rhombohedral ZnGePAs (R3m), under 1 GPa pressure
functional: LDA
remark: without LO-TO splitting
highest zone-center phonon frequency: 379 cm-1

BaCrNiAs2 (I-4m2), +1.2% biaxial strain in the (100) plane
functional: PET-OMat-S (machine-learned potential)
remark: without LO-TO splitting
highest zone-center phonon frequency: 274 cm-1

In7As2Sb5 (R3m)
functional: PET-MAD-S 1.6 (machine-learned potential)
remark: without LO-TO splitting
highest zone-center phonon frequency: 212 cm-1

cubic PtCoGe (F4̄3m), in the unit cell of RhPtGe
functional: PET-OMat-S (machine-learned potential)
remark: without LO-TO splitting
highest zone-center phonon frequency: 211 cm-1

Sr2AlNbO6 (Fm-3m), -0.5% biaxial strain in the (110) plane
functional: r²SCAN
remark: without LO-TO splitting
highest zone-center phonon frequency: 857 cm-1

Ti3Te2Se (R32), on the lattice of Zr3Te2Se
functional: r²SCAN
remark: without LO-TO splitting
highest zone-center phonon frequency: 215 cm-1

Sc4SbS4 (I4/m)
functional: PBEsol
remark: without LO-TO splitting
highest zone-center phonon frequency: 323 cm-1

Ta2NiIrPt2Zn2 (C222)
functional: r²SCAN
remark: without LO-TO splitting
highest zone-center phonon frequency: 223 cm-1

trigonal RuMo₃N₄ (P3̄m1)
functional: PBEsol
remark: without LO-TO splitting
highest zone-center phonon frequency: 611 cm-1

L12 TiIr3 (Pm-3m), -1% biaxial strain in the (111) plane
functional: PBEsol
remark: without LO-TO splitting
highest zone-center phonon frequency: 234 cm-1

rhombohedral PtSrBaSi (R3m)
functional: MACE-MPA-0 (machine-learned potential)
remark: without LO-TO splitting
highest zone-center phonon frequency: 231 cm-1

trigonal In₄NP₂Bi (P3m1)
functional: HSE06
remark: without LO-TO splitting
highest zone-center phonon frequency: 530 cm-1

Pt7Ag (Fm-3m)
functional: GFN1-xTB (tight binding)
remark: without LO-TO splitting
highest zone-center phonon frequency: 179 cm-1

RaCaPd2O6 (P3m1)
functional: PET-MAD-S 1.6 (machine-learned potential)
remark: without LO-TO splitting
highest zone-center phonon frequency: 613 cm-1

trigonal Zr₂SSeTe₂ (P3m1), under uniaxial strain of -1% in the [112̄0] direction
functional: rVV10
remark: without LO-TO splitting
highest zone-center phonon frequency: 276 cm-1

orthorhombic B₂PAs (Pmc2₁), +2.4% (001) biaxial strain
functional: r²SCAN
remark: without LO-TO splitting
highest zone-center phonon frequency: 751 cm-1